{"compound": "tetragonal diplatinum silicide", "method": "PET-OMat-S (machine-learned potential)", "bulk modulus [GPa]": 205}
{"compound": "LuAlF6", "space_group": "Fm-3m", "method": "PBEsol", "bulk modulus [GPa]": 104}
{"compound": "Ag7 Al3", "space_group": "Pmm2", "method": "PET-MAD-S 1.6 (machine-learned potential)", "bulk modulus [GPa]": 87}
{"compound": "Al3 As5 Ga1 In3 P2", "space_group": "Cm", "method": "r²SCAN", "bulk modulus [GPa]": 70}
{"compound": "Hf1 Ru1 Si1", "space_group": "Pnma", "method": "PET-OMAD-S (machine-learned potential)", "bulk modulus [GPa]": 187}
{"compound": "Al2 Pd1 Ti3", "space_group": "Cmmm", "method": "SevenNet-0 (machine-learned potential)", "bulk modulus [GPa]": 141}
{"compound": "Bi2 Ir1 Sc4", "space_group": "I4/mcm", "method": "PBEsol", "bulk modulus [GPa]": 63}
{"compound": "Cu1 Hf1 In1 Se3", "space_group": "P21/m", "method": "PET-OMat-S (machine-learned potential)", "bulk modulus [GPa]": 34}
{"compound": "As4 Ni1 Pd2 Pt1 Y4", "space_group": "Pm", "method": "MACE-MPA-0 (machine-learned potential)", "bulk modulus [GPa]": 102}
{"compound": "O1 S2 W1", "space_group": "P4/mmm", "method": "PET-OMAD-S (machine-learned potential)", "bulk modulus [GPa]": 136}
{"compound": "Co5 Si1", "space_group": "P4/mmm", "method": "PBEsol", "bulk modulus [GPa]": 239}
{"compound": "Ir3 O8 W1", "space_group": "Immm", "method": "PET-OMat-S (machine-learned potential)", "bulk modulus [GPa]": 254}
{"compound": "Cr5 Fe3 Mn3 Si5", "space_group": "R3m", "method": "PBEsol", "remark": "doubtful", "bulk modulus [GPa]": 202}
{"compound": "As1 Cr1 Mn1 Ru1", "space_group": "F-43m", "method": "PBEsol", "remark": "doubtful", "bulk modulus [GPa]": 209}
{"compound": "Ga2 P1 Sb1", "space_group": "Pmc21", "method": "HSE06", "bulk modulus [GPa]": 67}
{"compound": "As2 Cu2 Li1 Na1 Rb2", "space_group": "Pm", "method": "PBEsol", "bulk modulus [GPa]": 21}
{"compound": "Cs2NaAs", "space_group": "P63/mmc", "method": "MACE-MPA-0 (machine-learned potential)", "remark": "doubtful: it relaxed to a cell whose proportions differ from the given one's by over 8%", "bulk modulus [GPa]": 9}
{"compound": "Cd3 Mg4 S8 Zn1", "space_group": "P1", "method": "PET-OMat-S (machine-learned potential)", "bulk modulus [GPa]": 55}
{"compound": "Au1 Ca1 Cl1 O2 Sr1", "space_group": "P2/m", "method": "SevenNet-l3i5 (machine-learned potential)", "bulk modulus [GPa]": 55}
{"compound": "As1 Au3 Cs1 Rb2 Sb1", "space_group": "R3m", "method": "r²SCAN", "bulk modulus [GPa]": 20}
{"compound": "Co1 Ni1 Ru2", "space_group": "P-6m2", "method": "PET-OMat-S (machine-learned potential)", "bulk modulus [GPa]": 233}
{"compound": "Co3 Fe4 Ni9", "space_group": "P-4m2", "method": "PBEsol", "bulk modulus [GPa]": 228}
{"compound": "Nb3Hg2", "space_group": "I4/mmm", "method": "PET-MAD-S 1.6 (machine-learned potential)", "bulk modulus [GPa]": 120}
{"compound": "Bi1 Na2 Rb1", "space_group": "Pmmn", "method": "PET-OMat-S (machine-learned potential)", "bulk modulus [GPa]": 10}